| compound | symmetry | case | functional | remark | result |
|---|---|---|---|---|---|
| amorphous Al2O3 with 7.2 OH per nm² | - | reaction O-H* + MoO2Cl2 → O-MoO2Cl* + HCl at a full inhibitor layer of methanethiol (bound by MeSH + OH* → CH3S* + H2O; 4.5 per nm²), less one molecule per cell,, 1.11 nm² cell | rev-vdW-DF2//r2SCAN+rVV10 | not checked against measurements; one patch of a glass that a learned potential made; the separated products may be too high; the slab has a lower form | energy of the separated products relative to the separated reactants -0.20 eV |
| hydroxylated monoclinic HfO2(-111), with 2.3 terminal OH and 2.3 bridging OH per nm² | - | Hf atom (bonded to 4 I, and to O of the surface) of intact adsorbed HfI4, coverage 0.76 per nm² | r2SCAN+rVV10 | at best metastable, as a reacted form is lower; a bond of the surface opens | shortest Hf–I bond length 2.77 Å; longest Hf–I bond 2.89 Å; Hf–O(surf) bond length 1.88 Å; vertical position with respect to the top non-H surface atom prior to adsorption 1.2 Å |
| amorphous carbon-doped silicon oxide (SiCOH) with a methyl/Si molar ratio of two thirds (represented by Si27C18O45H54) | - | one Kr atom, solute at rest in its lowest-energy site in one amorphous cell, centred 2.64 Å from the nearest atom of the solute-free host, minimum solute–host separation r(Kr–H) = 2.87 Å | r2SCAN+rVV10 | the glass is a bond-switching model | Bader effective charge of krypton 0.01 e; maximum atomic displacement of the glass 0.35 Å; glass deformation energy E_def 0.04 eV |
| cristobalite-like GeSe2 | I-42d, no. 122 | Cl_i | r2SCAN+rVV10 with HSE06 band edges | a lower state may be missing | highest thermodynamically stable charge state 1 e; lowest thermodynamically stable charge state -1 e |
| ZrO2 in the monoclinic P21/c structure with 6.25% O-site vacancies, uncompensated | - | fully relaxed Zr32O60 supercell | HSE06 on r2SCAN+rVV10 geometries | not checked against measurements | relative energy with respect to the ferroelectric Pca2_1 phase -50.7 meV per formula unit |
| elementary step RuF* → Ru* + F* on Ru(0001) in the presence of 15.7 preadsorbed Si* per nm² | - | surface cell area 1.02 nm² | r2SCAN+rVV10//rev-vdW-DF2 | this method puts whole depositions too far uphill; the layer is metastable | surface reaction energy ΔE, each adsorbate in its own cell -0.25 eV |
| nonpolar orthorhombic Pbcn polymorph of HfO2 at cation fractions of 3.12% Lu and 3.12% Ta | - | σ = 0, single SQS configuration, Hf30LuTaO64 | HSE06 on r2SCAN+rVV10 geometries | not checked against measurements | highest occupied electronic level measured from that of the polar Pca2_1 structure, with energies lined up at the anions -0.37 eV; conduction-band offset relative to the polar Pca21 phase (anion-aligned) 0.23 eV |
| interstitial H near the a-SiO2/a-InGaZnO4 interface | - | 0.6 Å inside a-SiO2 from interface 2, coordinated by 1 O (q = +1) or 1 Si (q = -1) | DFT (r2SCAN) | one site in one model; one charge is only metastable; its depth differs with its charge; the same calculation in HSE06 missed its lab check | +1/-1 trap level above the valence band edge of amorphous InGaZnO4 2.37 eV |
| reaction AlH2(iPr-amd)* → AlH(iPr-amd)* + H* on Cu(111) | - | iPr-amd: N,N'-diisopropylacetamidinate | harmonic transition-state theory on optB88-vdW//rev-vdW-DF2 | the same calculation in rev-vdW-DF2 missed its lab check on barriers | log10 of the forward rate coefficient in s⁻¹ at 200 °C 13.0; log10 of the forward rate coefficient in s⁻¹ at 300 °C 13.0; log10 of the forward rate coefficient in s⁻¹ at 400 °C 13.1; log10 kb (s⁻¹ per site, unit coverages) at 300 °C 10.6; common logarithm of the reaction probability per molecule striking the surface from the gas at 300 °C 0.0 |
| a-SiO2 (4.1 OH/nm²) | - | reaction [C4H7O2]* + Ru(tmm)(CO)3 → [C4H7O2]Ru(tmm)(CO)2* + CO (Ru(tmm)(CO)3 = tricarbonyl(trimethylenemethane)ruthenium) at a full inhibitor layer of butanoic acid (bound by nPrCOOH + OH* → C4H7O2* + H2O; 3.4 per nm²), 1.45 nm² supercell | optB88-vdW//r2SCAN+rVV10 | not checked against measurements; an unconfirmed saddle; one patch of a glass that a learned potential made; the slab has a lower form | transition-state energy relative to the separated reactants 1.00 eV; Ea from the adsorbed state 1.94 eV |
| orthorhombic YF3 | - | Ge_Y, each chemical potential set to the energy per atom of the pure element | rev-vdW-DF2 with HSE06 band edges | not checked against measurements | energy of defect formation with the Fermi level at the gap centre 8.34 eV; favoured charge state with the Fermi energy at the middle of the band gap -1 e |
| A-La2O3 | - | vacancy-assisted diffusion of substitutional Ga on La sites, path: the lowest for long-range travel within one plane, charge -3 | DFT (r2SCAN) | a rival form or path lies close; it may have changed its form; not checked against measurements | migration energy at +2% biaxial strain in the (001) plane 1.496 eV |
| Si(001)-(2×1) with all other surface sites capped by H | - | reaction CH3* + H* → CH4(g) (recombinative desorption) at the two atoms of one dimer (Si-CH3 and Ge-H), 2.36 nm² surface cell | r2SCAN+rVV10 | not checked against measurements; other bonds change too; the surface rearranged as it relaxed | reaction energy to the separated products 1.62 eV; ΔE_rxn (adsorbed products, before desorption) 1.46 eV; energy of desorption of the gaseous product 0.16 eV |
| Mo2CoB2 | Immm, no. 71 | - | RPBE | not checked against measurements | combined area of the spin-up and spin-down Fermi surfaces 27.6 Å⁻²; mean Fermi velocity vF 3.57 ×10⁵ m/s; N(EF) 0.559 states/(eV atom) |
| *Co(CH3)Cl + *H → *CoCl + *CH4 on Co(0001) | - | - | harmonic transition-state theory on RPBE//rev-vdW-DF2 | the saddle is only one stage's, and another may be higher; DFT didn't follow the whole path | log10(kf/s⁻¹) at 200 °C, per site at unit coverages 6.8; log10(kf/s⁻¹) at 300 °C, per site at unit coverages 8.1; log10(kf/s⁻¹) at 400 °C, per site at unit coverages 9.0; log10 kb (s⁻¹ per site, unit coverages) at 300 °C 1.1 |
| NbSi2 | P6222, no. 180 | γ-line for a rigid shift of 1/3[11-20] on the (0001) plane, interlayer distance across the slip plane: 2.19 Å | LDA on r2SCAN geometries | not checked against measurements | unstable stacking-fault energy, relaxed only along the normal 2131 mJ/m² |
| Al2O3 on (0001)-oriented Al0.25Ga0.75N | - | Al atom (bonded to 3 O at 1.69 to 1.72 Å; 2.1 Å from the defect's centre; 4.6 Å into the amorphous Al2O3 from the interface at the Ga face (0001) of Al0.25Ga0.75N) at an O vacancy (charge +2; 4.8 Å into the amorphous Al2O3 from the interface at the Ga face (0001) of Al0.25Ga0.75N) in a stack | r2SCAN ΔSCF on HSE06 geometries | atoms' shifts narrowly missed their lab check; one small model of the interface; the glass has partly ordered; includes a wider rearrangement of the stack; the frozen core made Al's shifts 12% off in test molecules; includes this model's interface dipole | Al 2p XPS chemical shift relative to the average binding energy inside defect-free Al0.25Ga0.75N 3.01 eV |
| gaseous NbO2 | - | name: niobium dioxide | binary-encounter-Bethe (BEB) theory on Hartree-Fock orbitals with an ωB97M-V threshold | not checked against measurements; Hartree-Fock's electronic state may differ from DFT's | electron collisional ionisation rate coefficient in a Maxwellian plasma with kT_e = 2 eV 3.4e-16 m³/s; electron collisional ionisation rate coefficient in a Maxwellian plasma with kT_e = 3 eV 2.1e-15 m³/s; electron collisional ionisation rate coefficient in a Maxwellian plasma with kT_e = 5 eV 1.1e-14 m³/s; electron collisional ionisation rate coefficient in a Maxwellian plasma with kT_e = 10 eV 5.3e-14 m³/s |
| LuSi | Cmcm, no. 63 | at the r2SCAN equilibrium geometry, lattice constants ordered c < a < b | hybrid DFT (HSE06) | - | mean Fermi velocity vF 6.73 ×10⁵ m/s |
| gas-phase reaction RhCl(PF3)2 → RhCl(PF3) + PF3 | - | - | PBE0-D3(BJ) | not checked against measurements; spin-orbit coupling is treated only roughly; a ground state's spin is unsure | bond dissociation enthalpy at 298 K 198.3 kJ/mol; entropy of reaction, ΔS_rxn (T = 298 K, P = 1 bar) 177 J/(mol K) |
| surface reaction Al(CH3CH(CH3)O)(CH3)(ads) → Al(CH3)(ads) + CH3CH(CH3)O(ads) on the Al termination of Al3Ti(110) | - | - | rev-vdW-DF2 | this method puts whole depositions too far uphill | surface reaction energy ΔE, each adsorbate in its own cell 0.38 eV |
| (110)-oriented IrO2 with a clean surface | - | etch step *Ir + *OH + HCl(g) → *Ir-Cl + H2O(g) (HCl turning OH into H2O; once the site has reacted with 1 HCl), 1.20 nm² surface cell | RPBE//r2SCAN+rVV10 | not checked against measurements; its electronic state is in doubt | net reaction energy including product desorption, relative to the separated reactants 0.55 eV |
| second intermediate in the aqueous cleavage of the Al-O bond of Al(OH)2(H2O)-OSi(OH)3 (a cluster model of a silicate of Al) by H2O2 (keeping its O-O bond) | - | 3 further explicit waters, etchant at 1 mol/L, a path on which the metal first binds the new group; at this point: with the bond whole and a new group other than water on the metal | B3LYP-D4/C-PCM | - | Al(central)–O(leaving) bond length 1.761 Å |
| InP | - | Ag_i, under the most favourable growth conditions for the dopant, Δμ_Ag = 0 eV relative to the elemental phase | r2SCAN+rVV10 with HSE06 band edges + a hydrogenic model with r2SCAN's band mass | a lower state may be missing; not checked against measurements | formation energy at the VBM for charge state 0 1.98 eV |